Computed values

formula	symmetry	system	method	remark	result
the gas-phase dissociative ionization e⁻ + SbO(OH) → Sb(OH)⁺ + O + 2 e⁻	-	-	r2SCAN-D4//ωB97X-D3(BJ)	not checked against measurements	reaction threshold energy from thermochemistry at 0 K 12.92 eV
amorphous Al2O3 with 7.2 OH/nm²	-	reaction O-H* + AlMe2(OiPr) → O-AlMe2* + iPrOH (AlMe2(OiPr) = isopropoxodimethylaluminium), 1.11 nm² supercell	r2SCAN+rVV10	an unconfirmed saddle; one patch of a glass that a learned potential made; the slab has a lower form	Bader net atomic charge of the reacting Al at the saddle point 2.47 e
WC	P-6m2, no. 187	freestanding 1.77-nm-thick (10-10)-oriented thin film, 14-atomic-layer slab, asymmetrically terminated, topmost layer C	RPBE on rescaled r2SCAN geometries	functionals differ widely on its moments	DOS at EF 0.322 states/(eV atom)
antipolar Pbca phase of HfO2 with 6.25% of the cations replaced by Ce, layer by layer, in adjacent cation planes normal to the b axis of the ferroelectric phase	-	relaxed lattice, Hf30Ce2O64 simulation cell	LDA	-	smallest pseudocubic lattice constant 4.980 Å; middle pseudocubic lattice parameter 5.025 Å; longest pseudocubic axis 5.196 Å
amorphous SiO2 with 4.1 OH/nm²	-	(2,4-dimethylpentadienyl)(ethylcyclopentadienyl)ruthenium adsorbed on a full inhibitor layer of trimethoxy(propyl)silane (bound by Si(nPr)(OMe)3 + H* → SiC5H13O2* + CH4O; 2.8 per nm²), 1.45 nm² supercell	optB88-vdW//r2SCAN+rVV10	not checked against measurements; one patch of a glass that a learned potential made; the slab has a lower form	molecular E_ads, negative for exothermic adsorption -0.88 eV
pristine W(110)	-	reaction Mo(CO)6 → Mo(CO)5* + CO* at a full inhibitor layer of ethanol (bound by EtOH → C2H5O* + ½ H2; 6.7 per nm²), less one molecule per cell,, 1.48 nm² supercell	optB88-vdW//r2SCAN+rVV10	not checked against measurements; other bonds change too; the inhibitors move aside, over an unknown barrier; the reference layer relaxed to a lower form	ΔEr for forming the adsorbed products from the non-interacting reactants -1.03 eV
dissociative electron attachment to gas-phase HfF2Cl2 yielding HfFCl2⁻ + F	-	-	ωB97M-V//ωB97X-D3(BJ)	not checked against measurements	reaction threshold energy from thermochemistry at 0 K 5.54 eV
amorphous InGaZnO_x (In/Ga/Zn molar ratio 1/3/2)	-	O atom (of those within 4 Å) whose 1s level changes most at interstitial H (charge -1)	r2SCAN	such values missed their lab check; a learned potential made the glass; some sites aren't minima in HSE06; some sites include a lasting rearrangement of the glass; most sites probably have a lower form	size of the quadrupole coupling C_Q of ¹⁷O (mean over the 3 sites where it's bonded to 1 In, 1 Ga and 2 Zn) 2.92 MHz
substrate-free ZrO2 film 8 cation layers thick, cut parallel to the (-101) plane of the monoclinic P21/c crystal	-	3 O adsorbed as peroxide per 35 Å² cell on each surface	PBEsol on r2SCAN+rVV10 geometries	not checked against measurements	surface energy γ (mean of both faces, relative to the crystal and free O2 at 0 K) 1.8 J/m2; energy above the monoclinic bulk (space group P21/c), with O2 referenced to the free molecule at 0 K 488.4 meV per cation; ΔE per O added as peroxide (from bare film + O2, ΔE < 0 favourable) 0.315 eV; magnitude of the vacuum-level step across the film 0.00 eV
a parallel bilayer of MoS2 in AbA BcB stacking	-	at +2% biaxial strain, sites lettered from the bottom, anions in capitals	HSE06 on r2SCAN+rVV10 geometries	not checked against measurements	absolute Γ-point VBM position (referenced to the vacuum above) -5.858 eV; wavefunction weight on layer 1 from the bottom at the valence band edge Ev 46 %; wavefunction weight on layer 2 from the bottom at the valence band edge Ev 54 %; E_CBM at K w.r.t. the vacuum above the top surface -4.636 eV; CBM weight on layer 1 from the bottom 100 %; CBM weight on layer 2 from the bottom 0.00 %
the Σ35 (513)[11-2] symmetric tilt grain boundary in fcc Al	-	-	RPBE	not checked against measurements	ideal work of separation 1.39 J/m2
Mo(110) at a terrace loading of 0.9 Cl/nm²	-	etch step *MoO2Cl + *Cl → MoO2Cl2(g) (the Mo is an adatom, and takes Cl from the terrace), 1.12 nm² surface cell	transition-state theory on rev-vdW-DF2//r2SCAN+rVV10	not checked against measurements; a higher saddle may lie on the way; the products lie above the transition state	log10 k for crossing the barrier at 25 °C (k in s⁻¹) 1.8; log10 k for crossing the barrier at 250 °C (k in s⁻¹) 6.6; log10 k for crossing the barrier at 600 °C (k in s⁻¹) 9.1
gaseous ZnHF	-	name: fluorohydridozinc	ωB97M-V without VV10//ωB97X-D3(BJ)	not checked against measurements	mean static electronic polarisability 3.66 Å^3
gas-phase dissociation SiMe2(OMe)⁻ → SiMe(OMe)⁻ + CH3	-	-	ωB97M-V//ωB97X-D3(BJ)	not checked against measurements	energy change on dissociation at 0 K 3.11 eV
aqueous cleavage of the Si-O bond of Si(OH)3-OC2H5 (a cluster model of deposited SiO2) by acid hydrolysis with H3O⁺	-	microsolvated by 3 extra waters, 1 mol/L etchant, associative route	ωB97M-V/SMD//B3LYP-D4	this method missed its lab check; probably too high, as the hydronium must stay beside the bond	electronic energy of the reactant complex relative to the isolated reactants -45.7 kJ mol⁻¹; E_elec rel. to isolated reactants (TS1, Si-O formation/H transfer) -0.4 kJ mol⁻¹; electronic energy of the adduct intermediate relative to the separated reactants -15.2 kJ mol⁻¹; electronic energy of TS2 (Si-O bond cleavage and H transfer) relative to the separated reactants -4.7 kJ mol⁻¹; relative electronic energy of the product complex (separated reactants set to zero) -48.3 kJ mol⁻¹
wurtzite GaN alloyed with Li and Hf at 12.5% and 25% of the cation sites, respectively	-	zero external stress, random alloy modelled by one Ga30Hf12Li6N48 SQS, no domain walls	PBEsol	not checked against measurements	33 component of the piezoelectric stress tensor e 2.84 C/m²; 31 component of the piezoelectric stress tensor e -0.52 C/m²; 15 component of the piezoelectric stress tensor e -0.19 C/m²; effective piezoelectric stress coefficient e31,f of a clamped film -2.47 C/m²